When a Sb atom (in C6H18Cl2GeSbSi2; bonded to Ge and 2 Si) of the adsorbed product of the step O-GeCl3* + Sb(SiMe3)3 → O-GeCl2(Sb(SiMe3)2)* + SiMe3Cl (earlier: GeCl4 binds at O-H and loses Cl as HCl) on α-cristobalite SiO2(101) with 4.9 single silanols per nm² (coverage 0.61 per nm²) is calculated with r2SCAN ΔSCF on r2SCAN+rVV10 geometries (remark: not checked against measurements; the product may have lower forms; less sure, as electrons probably drifted into a level that the hole pulls down), the core-level Sb 3d5/2 binding-energy shift (relative to Sb bonded to 3 Si in gaseous Sb(SiMe3)3) is 0.95 eV and the final-state (screening) part of the Sb 3d5/2 shift (relative to Sb bonded to 3 Si in gaseous Sb(SiMe3)3) is -0.60 eV.

When an O atom (neighbours In at 2.10 Å (which has 5 O), In at 2.11 Å (6 O), In at 2.15 Å (6 O); 3.66 Å from the defect) at interstitial H (charge -1; as H on metal; nearest metals Ga at 1.7 Å, In at 1.9 Å, In at 2.9 Å, In at 3.2 Å and Ga at 3.6 Å) in amorphous indium gallium oxide with an atomic In:Ga ratio of 2:1 is calculated with LAK ΔSCF on r2SCAN geometries (remark: not checked against measurements; a learned potential made the glass; usually not the lowest form at this charge; without the cell's charged background, about 0.2 eV higher per unit of positive charge), the O 1s binding energy relative to the average for oxygen in the defect-free film is -0.31 eV.

When Si-site P (P_Si) in zircon-type ZrSiO4 (total magnetization (μB): 0 for q = +1, 1 for q = 0) is calculated with HSE06 hybrid DFT (remark: one charge is never the lowest (negative U)), the mass-weighted atomic displacement between the relaxed +1 and 0 charge states is 1.27 amu^½ Å and the ΔR_max between charge states +1 and 0 is 0.09 Å.

When a Si interstitial (Si_i) in 3C-SiC [No. 216] (3C polytype, charge +2, spin 1, about C3v symmetry, nucleus: Si with 4 C at 1.83 Å and 6 Si at 2.38 to 2.40 Å, part of the defect and with the most spin) is calculated with PBEsol on HSE06 geometries (remark: the ground state is unsure; the cell is far too small for this state), the site spin magnetisation (Voronoi-cell integration) is 0.048 electrons.

We ran r2SCAN meta-GGA on a Ga vacancy with added H near the interface of amorphous SiO2 on amorphous InGaZnO4 (model 2) (in the amorphous InGaZnO4, 2.4 Å away from interface 1) (remark: one site in one model; the defect moves or rebonds away from this site; includes a wider rearrangement of the stack; the carrier is trapped on other atoms nearby; its depth differs with its charge; not checked against measurements) and found that its binding energy of H relative to a free H atom (positive if bound), charge state -2 before and after binding is 4.55 eV.

We ran r2SCAN+rVV10 on Ti at an interstitial site (Ti_i) in cubic Al4Sb3As [No. 215] (alloy with an ordered atomic arrangement) (remark: the spin is unsure; a lower state may be missing) and found that its unpaired electron number in the q = +2 state is 2, its unpaired electron number in the q = +1 state is 3, its Ti site-projected magnetic moment inside the PAW augmentation sphere, defect charge +2 is 1.45 μB and its Ti site-projected magnetic moment inside the PAW augmentation sphere, defect charge +1 is 1.82 μB.

When water-induced Si–O bond scission in aqueous Si(OH)2F-OSi(OH)3 (a molecular model of SiO2) (associative reaction in pure water with 2 more waters included explicitly) is calculated with r2SCAN-D4/SMD//B3LYP-D4 (remark: this method missed its lab check; the change with temperature is unreliable), the log10 of the per-bond transition state theory rate in s⁻¹ at 80 °C in pure H2O is 4.3 and the log10 of the per-bond transition state theory rate in s⁻¹ at 160 °C in pure H2O is 3.9.

We ran optB88-vdW//rev-vdW-DF2 on the reaction Co(EtCp)2* + H* → Co(EtCp)* + EtCpH* on Co(0001) (EtCpH: 1-ethylcyclopentadiene) (remark: this method puts whole depositions too far uphill) and found that its ΔE_rxn (species adsorbed separately) is -0.73 eV.

When Zr-site Ce (Ce_Zr) in HfZrO4 [No. 2] (alloy with an ordered atomic arrangement) is calculated with r2SCAN with HSE06 band edges (remark: such peaks were too low in GaN; not checked against measurements), the emission peak energy for radiative hole capture in charge state -1 is 2.98 eV.

When the reaction Si3H8* → SiH3SiHSiH3* + H* on Ni-terminated δ-Ni2Si(100) (axes b < a < c) precovered with 13.4 Si per nm² (A = 1.05 nm²) is calculated with rev-vdW-DF2 (remark: this method missed its lab check on clean surfaces' barriers; it binds differently on the clean surface), the ΔEa,app (covered − clean), with gas-phase reference states is 2.84 eV.

When an ordered monolayer of the carboxylic acid C3H6O2 (R-COOH → RCOO* + ½ H2, R = ethyl) on clean nickel (111) surface (surface density 4.81 molecules per nm², 1 in each cell) is calculated with optB88-vdW on rev-vdW-DF2 geometries (remark: not checked against measurements; noisy by about 0.05 eV), the work function Φ of the uncoated substrate is 5.38 eV.

When an O atom (neighbours Ga at 1.83 Å (which has 4 O), Ga at 1.91 Å (5 O), Zn at 1.91 Å (4 O); 1.79 Å from the defect) at an O vacancy (charge +2; the missing O was bonded to 1 In, 1 Ga and 1 Zn; nearest metals Zn at 1.7 Å, Ga at 1.9 Å, In at 2.3 Å, Ga at 3.5 Å and Ga at 3.8 Å) in amorphous oxide with a metal composition of In:Ga:Zn = 2:3:1 (1 eV broadening, energies calibrated against the measured ZnO peak) is calculated with LAK with a full core hole on r2SCAN geometries (remark: not checked against measurements; a learned potential made the glass), the O K-edge XAS peak cross-section (1st of 3 peaks) is 1.29 Mb, the peak absorption cross section at the oxygen K edge (2nd peak out of 3) is 0.64 Mb and the oxygen K-edge X-ray absorption cross section at peak 3 of 3 is 0.43 Mb.

We ran r2SCAN molecular dynamics on the recoil ejection of W from the surface of initially clean W(110) with 7.1 H atoms added per nm² (0 K, 0.85 nm² cell, one trajectory: W kicked outward along the normal with 11.34 eV, 10 W-W and 3 W-H bonds to the surface, 1.07 Å below the topmost atom) and found that its displacement of W along the outward surface normal after 16.19 fs is 0.54 Å, its displacement of W along the outward surface normal after 31.59 fs is 1.02 Å, its displacement of W along the outward surface normal after 49.19 fs is 1.51 Å, its displacement of W along the outward surface normal after 71.19 fs is 2.04 Å, its displacement of W along the outward surface normal after 95.39 fs is 2.51 Å and its displacement of W along the outward surface normal after 127.33 fs is 3.02 Å.

When the reaction Si-H + HBr → Si-Br + H2 of one molecule with one Si-H bond in hydrogenated amorphous silicon carbide (SiC:H) with 42% H (modelled as Si40C44H60) (at one 1.49 Å bond picked for a low product, with the attacked Si bonded to 1 H and 3 C, and the leaving H to 1 Si, with the molecule beside it, before it reacts) is calculated with r2SCAN+rVV10 (remark: the glass is a bond-switching model), the Bader effective charge of the Si being attacked is 2.75 e, the atoms-in-molecules (AIM) net charge of the leaving hydrogen is -0.62 e, the QTAIM charge of the molecule's Br atom is -0.29 e and the Bader charge of the transferred hydrogen is 0.23 e.

When the wet-etch step in which aqueous OH⁻ breaks the Si-Ge bond of the SiGe cluster model Si(GeH3)(OH)2-GeH3 (plus 4 explicit H2O, etchant conc. 1 M, proceeding associatively) is calculated with ωB97M-V/C-PCM//B3LYP-D4 (remark: this method missed its lab check; in ωB97M-V/SMD it lies below a neighboring minimum, so is no barrier from that side), the G_rel(TS2) at 25 °C (Si–Ge bond rupture, isolated reactants = 0) is -10.5 kJ mol⁻¹.

We ran rev-vdW-DF2 on the band of the bend of OH bonded to two Hf (the 3rd highest in wavenumber of 4 such; one mode per cell) at the reacting site before the step O-H* + HfCl4 → O-HfCl3* + HCl on HfO2 (amorphous, surface OH: 6.7 nm⁻²) (simulation cell of 1.2 nm²) (remark: such values missed their lab check in r2SCAN+rVV10; one small patch, and a learned potential made the glass) and found that its harmonic frequency ω is 740 1/cm.